Simulation summary

Formula  Symmetry  observed  Method  Remark  Magnetic moment per atom [μB per atom]
BiTaMo₂S₆  C2/m  -  optB86b-vdW  -  0.00
RbBiF₄  P2₁  -  rev-vdW-DF2  -  0.00
BaSnF6  R-3  -  r²SCAN  -  0.00
Tl₂MoO₄  Pna2₁  -  r2SCAN+rVV10  -  0.00
Tl₄SnTeBr₄  R3m  -  r2SCAN+rVV10  -  0.00
B1 ZnO  -  ZnO (P63mc): saturation moment per atom = 0.0045 μB (298 K, defect-induced, 480 nm sputtered oxygen-tuned film; thicker films diamagnetic, SQUID magnetometry)  PBEsol  -  0.00
Ta2BS2  P-3m1  -  r2SCAN+rVV10  -  0.00
Sc₂Ge₂O₇  P4₁2₁2  -  r²SCAN  -  0.00
Li₄BaSb₂  R3̄m  -  r²SCAN  -  0.00
Cr2VN3  P-62m  -  r²SCAN  the magnetic order is undecided  0.22
Cs2SrCdBr6  P-3m1  -  r²SCAN  -  0.00
KAsH₂  C2  -  PBEsol  -  0.00
TlGeClF₂  P2₁/m  -  r2SCAN+rVV10  -  0.00
Hg₈Sb₃O₄F₁₅  P1̄  -  r²SCAN  -  0.00
Zn5Sb2Br4  P31m  -  r2SCAN+rVV10  -  0.00
(NO₂F)(ClF₅)  Cm  -  r2SCAN+rVV10  -  0.00
KZr₃AsS₄  Pmma  -  r2SCAN+rVV10  -  0.00
Li₂ZnSi₂  I4₁/amd  -  r²SCAN  -  0.00
stannite-type Ag₂ZnSnS₄  -  -  r2SCAN+rVV10  -  0.00
ThZr(CN2)N2  R3m  -  r²SCAN  -  0.00
LiAlC  F-43m  -  r²SCAN  -  0.00
defect chalcopyrite ZnAl₂Se₄  -  -  HSE06  -  0.00
ordered Rb₁.₅K₀.₅PdO₂  Pmm2  -  r²SCAN  -  0.00
SrPd₂Ga₂  I4/mmm  -  PBEsol  -  0.00
CuScSeS  P3m1  -  r²SCAN  -  0.00
AcNiSi₃  I4̄m2  -  PBEsol  -  0.00
HfB  Cmcm  -  r2SCAN+rVV10  -  0.00
TaSeS  R3m  -  rev-vdW-DF2  -  0.00
SrSiP₂  I4̄2d  -  r²SCAN  -  0.00
TiTaB  Fmmm  -  r²SCAN  -  0.00
Cs₂CeI₆  Fm3̄m  -  r2SCAN+rVV10  -  0.00
CuAlTe₂  I4̄2d  -  HSE06  -  0.00